DFT results

Within transition-state theory on r2SCAN+rVV10 (no better than guessing on published processes), the initial uptake of bis(cyclopentadienyl)dimethylhafnium with no inhibitor on bare Cu(111) versus β-Si3N4(0001) with 6.0 OH and 6.0 NH per nm² (precursor at 10 Pa) (remark: this method missed its lab check on sticking probabilities; first steps on ideal surfaces, not a film's selectivity; the limits are for a further step that takes 1 s or no time; the slab has a lower form; this approach missed its lab check on selectivity; uptake on Cu(111) may be too high) is found to have a lower bound on log10 of the Cu(111):hydroxylated Si3N4 uptake-rate ratio at 150 °C of -4.3, a lower bound on log10 of the Cu(111):hydroxylated Si3N4 uptake-rate ratio at 250 °C of -4.8, a lower bound on log10 of the Cu(111):hydroxylated Si3N4 uptake-rate ratio at 350 °C of -4.1, an upper-bound estimate of the decadic logarithm of the uptake-rate ratio of Cu(111) to hydroxylated Si3N4 at 150 °C of 0.4, an upper-bound estimate of the decadic logarithm of the uptake-rate ratio of Cu(111) to hydroxylated Si3N4 at 250 °C of 0.3 and an upper-bound estimate of the decadic logarithm of the uptake-rate ratio of Cu(111) to hydroxylated Si3N4 at 350 °C of 0.2.